PBE0-D3(BJ)//ωB97X-D3(BJ) gives the gas-phase insertion Nb(CH3)3Cl2 + SiCl2 → Nb(SiCl3)(CH3)3Cl (remark: the same calculation in ωB97M-V missed its lab check on transition metals' reaction enthalpies) a reaction enthalpy at 298 K of -112.1 kJ/mol.
r²SCAN+rVV10 predicts that a bilayer of GaSe-type GaInTe2 (Te-In-Ga-Te from the bottom) on GaSe-type GaInTe2 (Te-Ga-In-Te from the bottom) with its upper layer shifted 5/12 of the cell's long diagonal from AbbA AbbA stacking (sites lettered from the bottom, anions in capitals, AbbA BccB is at 1/3) (remark: not checked against measurements) has an energy relative to AbbA BccB stacking of 10.57 meV per unit cell, an interlayer spacing between the facing atomic planes of 3.516 Å and an electrostatic potential step (vacuum above minus below) of -16.2 mV.
LC-ωPBE-D3(BJ)/SMD//B3LYP-D4 predicts that the aqueous oxidation of the Si-Si bond of SiH-Si under the dimer of a nine-atom cage cut from Si(100) and capped with H (a cluster model of silicon) by peracetic acid (3 further explicit waters, etchant at 1 mol/L, multistep oxidation) (remark: this method missed its lab check) has a Gibbs energy barrier at 25 °C (largest rise from the reactants or any minimum reached first) of 128.9 kJ/mol and a log10 of the Eyring rate per bond in s⁻¹ (25 °C, 1 mol/L of etchant) of -9.8.
r²SCAN+rVV10 predicts that a freestanding (101)-oriented HfO2 thin film 12 cation layers thick, cut from the ferroelectric orthorhombic Pca2_1 phase (polar axis c, with 3 H2O taken up on each face and 1 × (H⁺ taken off on the positive face and H⁺ added on the negative face) per 36 Å² cell) (remark: not checked against measurements; the bare film is only metastable; some molecules are loosely bound and turn easily; sensitive to the arrangement of H) has a change in ionisation energy from the bare film (from the bulk band edge, mean of both faces) of -0.36 eV.
RPBE//rev-vdW-DF2 gives atomic O adsorbed on Ru(0001) precovered with 1.3 cod per nm² (1.59 nm² cell, cod: 1,5-cyclooctadiene) (remark: the same calculation in rev-vdW-DF2 missed its lab check on clean surfaces; the clean surface's cell may differ in width) a change in adsorption energy from the clean surface (positive if weaker) of 0.09 eV.
HSE06 on r²SCAN geometries predicts that an O atom (bonded to 1 Ga and 2 Zn at 1.81 to 2.13 Å) in amorphous oxide of Ga and Zn in the atomic ratio 5:1 (defect-free, quenched sample 5) (remark: such values missed their lab check; a learned potential made the glass) has a quadrupole coupling C_Q of ¹⁷O of 5.05 MHz.
DFT-r2SCAN gives an N(Si)2(Ga) dangling-bond defect near the interfaces of Si3N4 with the polar faces of GaN (1.3 Å into the amorphous Si3N4 from interface 1, the Ga face, (0001), of GaN against Si3N4) (remark: one site in one model; the glass itself may hold the carrier; the carrier is trapped on other atoms nearby; the same calculation in HSE06 missed its lab check) a transition level above valence band of GaN (0/-1) of 0.62 eV.
rev-vdW-DF2 predicts that the reaction Ni(acac)* → Ni* + acac* on Ni/Si-terminated NiSi(010) (axes b < a < c) (acac: acetylacetonate) (remark: this method missed its lab check; the surface itself rearranges; no saddle was found on the path) has an energy of the proposed path's top above the adsorbed reactant of 0.68 eV.